## BiSb3O8 in #5
r2SCAN+D3(BJ)-ATM results
average electron effective mass: 0.74 mₑ

## sodium aluminum iodide (NaAlI4) in #82
DFT (PBEsol) results
average electron effective mass: 0.39 mₑ

## CaBePH in #156
r2SCAN meta-GGA results
average electron effective mass: 0.54 mₑ

## NaInZrSe3 in #11
r2SCAN meta-GGA results
average electron effective mass: 0.87 mₑ

## Pb5SSe4 in R3m
HISS results
average electron effective mass: 0.39 mₑ

## Au4S4IBr3 in #1
rVV10 results
remark: doubtful: the gap is so narrow that the bands may be inverted
average electron effective mass: 0.47 mₑ

## LuGaAl2Se6 in R3m
DFT (PBEsol) results
average electron effective mass: 0.16 mₑ

## Sr2HgO3 in R-3m
r2SCAN meta-GGA results
remark: doubtful: two programs disagree under PBEsol
average electron effective mass: 0.71 mₑ

## InAl3Sb2P2 in P3m1
rMS-RPBEl results
average electron effective mass: 0.14 mₑ

## Na2ScO6I in #148
rVV10 results
average electron effective mass: 0.79 mₑ

## Au2HgCl2Br2 in #5
DFT (PBEsol) results
average electron effective mass: 0.42 mₑ

## In6P3SbAs2 in Cm
HSE06 hybrid DFT results
average electron effective mass: 0.05 mₑ

## MgZn7S4Se4 in #156
r2SCAN meta-GGA results
average electron effective mass: 0.17 mₑ

## BaSrTiTe4 in P21/m
TASK results
average electron effective mass: 1.64 mₑ

## Li3TaS3Te in #160
HSE06 hybrid DFT results
remark: doubtful
average electron effective mass: 1.31 mₑ

## ZnInGaS3Te in P1
SOGGA results
average electron effective mass: 0.17 mₑ

## Ba2ScLiO4 in P4/mmm
DFT-LDA results
average electron effective mass: 0.53 mₑ

## ScInAlN3 in #156
WC results
average electron effective mass: 0.53 mₑ

## LaInF6 in #225
vdW-DF3-opt1 results
average electron effective mass: 0.79 mₑ

## Fr2NbSeCl5 in #107
HSE06 hybrid DFT results
average electron effective mass: 2.45 mₑ

## Sr2AlVO6 in #225
DFT (PBEsol) results
remark: doubtful
average electron effective mass: 1.18 mₑ

## Al5P3Sb2 in I-4m2
r2SCAN meta-GGA results
average electron effective mass: 0.39 mₑ

## Sr2SbBr in #141
MS-B86bl results
remark: doubtful
average electron effective mass: 0.43 mₑ

## barium aluminum tantalate (Ba2AlTaO6) in #225
DFT-LDA results
average electron effective mass: 0.78 mₑ